Calculations on a (111) film of TiAl3 (about 11 Å thick, with Pt for the outermost Al) with DFT-PBEsol yield a work function φ of 4.50 eV.

With DFT-r2SCAN, we obtain for a slab model of the (110) surface of LaSb (≈15 Å thick, La → Gd substitution at the outermost La sites) a work function φ of 3.72 eV.

Calculations on Ti3B3N(001) [Cmcm, no. 63] (slab thickness = 6.0 Å) with DFT-HSE06 yield a work function φ of 3.85 eV.

With DFT-r2SCAN, we obtain for the (110) surface of V3Rh7 [C2/m] (14.5 Å film) a work function φ of 4.62 eV.

With r2SCAN+SOC, we obtain for Nb2B3(001) [Cmcm, no. 63] (slab thickness = 9.3 Å) a work function φ of 4.13 eV.

With DFT-PBEsol, we obtain for a neutral Ni-on-Se antisite (site 3 of 3) in a sheet of Ni2Se3S (36-atom cell) a work function φ of 5.12 eV.

Calculations on EuPdP(11-20) [P6_3/mmc, no. 194] (slab thickness = 8.2 Å) with DFT-PBEsol yield a work function φ of 3.93 eV.

With DFT-HSE06, we obtain for YRh2Bi2(010) [Pmmn, no. 59] (slab thickness = 4.7 Å) a work function φ of 3.44 eV.

With DFT (LDA), we obtain for the (110) surface of Nb5Pd4Au [P4/mmm] (7.9 Å film) a work function φ of 4.23 eV.

With HSE12s, we obtain for the (100) surface of Pt2NiCu3 [C2/m] (7.8 Å film) a work function φ of 4.56 eV.

Calculations on Zr3Au3Cu2(10-10) [P-62m, no. 189] (slab thickness = 17.8 Å) with r2SCAN+D3(BJ)-ATM yield a work function φ of 4.44 eV.

Calculations on ZrPtSi(10-10) [P6_3mc, no. 186] (slab thickness = 3.6 Å) with DFT-HSE06 yield a work function φ of 4.67 eV.

With DFT (LDA), we obtain for Co2Cu5(11-20) [R-3m, no. 166] (slab thickness = 6.2 Å) a work function φ of 4.45 eV.

Calculations on LaRhGe(110) [I4_1md, no. 109] (slab thickness = 4.6 Å) with rev-vdW-DF2 yield a work function φ of 3.18 eV.

With MGGAC, we obtain for MgYCu2(110) [Fm-3m, no. 225] (slab thickness = 9.3 Å) a work function φ of 3.13 eV.

With DFT-r2SCAN, we obtain for Pd5Ag3(110) [Fmmm, no. 69] (slab thickness = 9.1 Å) a work function φ of 4.99 eV.

Calculations on Co(10-11) [P6/mmm, no. 191] (slab thickness = 9.8 Å) with TM yield a work function φ of 4.98 eV. In experiments on Co (P63/mmc), the work function is 4.97 eV (photoelectric).

With DFT-HSE06, we obtain for SrNi2Ga2(100) [I4/mmm, no. 139] (slab thickness = 12.4 Å) a work function φ of 3.63 eV.

Calculations on the (001) surface of NbGe [P213] (7.6 Å film) with DFT-PBEsol yield a work function φ of 4.13 eV.

Calculations on NbW4Mo(100) [C2/m, no. 12] (slab thickness = 11.7 Å) with r2SCAN+SOC yield a work function φ of 4.32 eV.

With DFT-PBEsol, we obtain for Sc3Au2Cu(101) [P4/mmm, no. 123] (slab thickness = 12.6 Å) a work function φ of 3.51 eV.

Calculations on TiNb2Cu(110) [P4mm, no. 99] (slab thickness = 6.9 Å) with DFT-HSE06 yield a work function φ of 4.36 eV.

With DFT-HSE06, we obtain for SrRh2As2(001) [P2_1/c, no. 14] (slab thickness = 12.6 Å) a work function φ of 4.16 eV.

With DFT-r2SCAN, we obtain for Rb(001) [I4/mmm, no. 139] (slab thickness = 21.3 Å) a work function φ of 2.06 eV. As measured, Rb (bcc, Im-3m) has a work function of 2.09 eV.